crystal  space group  system  method  remark  surface energy σ [J/m^2]
1T-GeTe$_{2}$(10$\bar{1}$2) surface  -  -  r2SCAN+rVV10  perhaps lowered by a distortion  0.22
CdMgSe$_{2}$(112) surface  No. 115  -  r2SCAN+rVV10  -  0.56
V5Cr  Cmmm  (131) surface  r2SCAN+rVV10  -  2.84
In$_{2}$NiGeO$_{6}$(111) surface  No. 14  -  r2SCAN+U  -  1.21
Ga$_{2}$Ti$_{6}$O(100) surface  No. 225  -  r2SCAN meta-GGA  may be polar  1.94
Cr3Si-type AlMo$_{3}$(210) surface  -  -  r2SCAN meta-GGA  -  3.03
Ga3AlN4  Pmn21  (230) surface  r2SCAN meta-GGA  -  2.06
Pt4Au5  I4/mmm  (107) surface  r2SCAN+rVV10  -  1.65
GaNi$_{3}$Sc$_{4}$(211) surface  No. 229  no spin  r2SCAN meta-GGA  perhaps lowered by a distortion  1.46
ZnBa$_{2}$As$_{2}$(110) surface  No. 72  -  r2SCAN+rVV10  -  0.62
Ga$_{2}$In$_{6}$PtO$_{8}$(110) surface  No. 225  -  r2SCAN meta-GGA  -  0.90
Ti2P  P-62m  (20-21) surface  r2SCAN meta-GGA  -  2.04
InAuPr(20$\bar{2}$1) surface  No. 189  -  r2SCAN meta-GGA  -  1.06
IrMg$_{6}$(110) surface  No. 63  -  r2SCAN meta-GGA  -  0.88
NiMnO2(OH)  Cmc21  (130) surface  r2SCAN meta-GGA  -  1.45
Ti2TaC  C2/m  (001) surface  r2SCAN meta-GGA  -  2.37
Zn$_{3}$Se$_{2}$S(101) surface  No. 9  -  r2SCAN+rVV10  -  0.60
La5IrS4  I4/m  (001) surface  r2SCAN meta-GGA  -  0.64
InZnAsSe(01$\bar{1}$8) surface  No. 160  -  r2SCAN meta-GGA  -  0.47
tetragonal perovskite HfSrO$_{3}$(100) surface  -  -  r2SCAN meta-GGA  -  1.38
YO(01$\bar{1}$2) surface  No. 166  -  r2SCAN meta-GGA  -  0.87
Cd2SiTe4  I-42m  (301) surface  r2SCAN+rVV10  -  0.38
SnZnLi$_{2}$Te$_{4}$(101) surface  No. 121  -  r2SCAN meta-GGA  -  0.33
ZnNiCa(20$\bar{2}$1) surface  No. 189  no spin  r2SCAN meta-GGA  -  0.93